First-principles data

crystal & space group & case & method & remark & result & experimental value \\
\hline
mercuric bromide & #164 & sheet, 3-layer-thick film & r2SCAN+D3(BJ) & - & cleavage energy 0.21 J/m² & - \\
In₂Ga₄Te₃Se₃ & #8 & - & MACE-MPA-0+D3(BJ) (machine-learned potential) & without LO-TO splitting & top optical phonon 248 cm⁻¹ & - \\
NpOSe & #129 & - & PBEsol+SOC & - & net moment 0.89 μB per atom & - \\
LiH₂SeI & #51 & - & DD-r2SCANH & - & computed widest gap near the Fermi level 5.287 eV; computed gap between filled and empty levels 5.287 eV & - \\
RbMo₃Se₃ & #176 & - & PET-MAD-S 1.6 (machine-learned potential) & - & volume 25.0 Å³ per atom & - \\
K₂AuAgO₄ & #38 & - & MACE-MPA-0 (machine-learned potential) & - & shear modulus (Hill average) 13.78 GPa; Young's modulus (Hill average) 35.57 GPa; Poisson's ratio (Hill average) 0.290; longitudinal speed of sound in a polycrystal 3.214 km/s; transverse speed of sound in a polycrystal 1.747 km/s; elastic Debye temperature 211.9 K & - \\
Ga₈Sb₇P & #156 & - & B3LYP & - & computed band gap 0.76 eV & - \\
Hf₂PtNiSi₂ & #160 & - & TASK & - & mean electron mass 0.87 electron masses & - \\
La₁₄AlSn & #123 & neutral missing La atom (site 2 of 5), 32-site supercell & PBEsol & - & density of states within about 0.4 eV of the Fermi level 1.363 states/eV per atom & - \\
Ge₁₁Si₅ & #8 & Sb substituting for Ge (site 2 of 11), 4.55% Sb-doped & HSE06 & - & computed widest gap near the Fermi level 0.887 eV; computed gap between filled and empty levels 0.000 eV & - \\
AgNCO & #11 & As substituting for O, 1 in every 8 substituted & LDA & - & net spin moment of the cell 0.901 μB; largest spin moment on one atom 0.342 μB & - \\
Fe₁₃Ge₃ & #221 & - & PBEsol+DMFT & - & largest lasting moment of a d shell in the paramagnet 2.312 μB; largest instantaneous moment of a d shell 2.574 μB & - \\
UPtIn & #189 & - & LDA & - & net moment 0.70 μB per atom & saturation moment per atom = 0.0833 μB (Fe2P type, polycrystal, 4.2 K, spontaneous moment) \\
SnGe11 & Pmm2 & neutral Ge vacancy (site 3 of 7), 24-atom cell & r2SCAN & - & density of states within about 0.4 eV of the Fermi level 0.173 states/eV per atom & - \\
Cs2Cd2SnTe4 & C2/m & (010) surface, 9.3 Å film & HSE06 & - & ionization potential 4.31 eV & - \\
Ti₆GaSi & #187 & As substituting for Si, 1 in every 6 substituted & r2SCAN & - & substitution energy -0.17 eV & - \\
Hf₆NbC₇ & #166 & neutral C self-interstitial, 42 atoms per supercell, pure elements as reference & HSE06 & doubtful: it includes the strain energy of another functional's geometry & defect formation energy 4.16 eV & - \\
Sc₂Hf₂Co₃ & #166 & - & OFR2 & doubtful: it includes the strain energy of another functional's geometry & energy of formation -0.29 eV per atom & - \\
Zr₂S₃Se & #12 & sheet, 2-layer-thick film & LDA & - & electron affinity 5.64 eV & - \\
CdHg4ZnS6 & Cm & - & HSE06 & - & computed widest gap near the Fermi level 1.095 eV; computed gap between filled and empty levels 1.095 eV & - \\
YGa₃Al₂ & #164 & neutral missing Ga atom (10-fold site), 36-site supercell & r2SCAN & - & mean outward shift of the defect site's first shell of neighbours -0.044 Å; largest shift of a host atom 0.449 Å & - \\
MgY₃Ir₃Zn₂(010) slab & #38 & 12.2 Å thick layer & PBEsol & - & work function 3.06 eV & - \\
MoCr & - & (110) film, thickness ≈ 10 Å, W substituted for the outermost Cr & rVV10 & - & work function 5.17 eV & - \\
MgRhPdGa & #216 & neutral missing Rh atom, 32 atoms per supercell, pure elements as reference & HSE06 & doubtful: it includes the strain energy of another functional's geometry & defect formation energy 1.52 eV & - \\